First-principles data

tetragonal LaRu2Si2 (I4/mmm, #139) / revPBE / calculated band gap 0.00 eV; vs measured: band gap 0 eV (ThCr2Si2 type, a metal, no gap)
rocksalt MgS, shear strain of +3% between the [110] and [001] directions / PBE / calculated smallest direct gap 3.478 eV